{"compound": "As6NiP2Ru3", "space_group": "P2/m, #10", "method": "r2SCAN meta-GGA", "Ni 3d PDOS at EF (states/eV/Ni atom)": 0.61, "Ru 4d PDOS at EF (states/eV/Ru atom)": 0.62, "As 4s PDOS at EF (states/eV/As atom)": 0.052, "As 4p PDOS at EF (states/eV/As atom)": 0.23, "P 3p PDOS at EF (states/eV/P atom)": 0.16}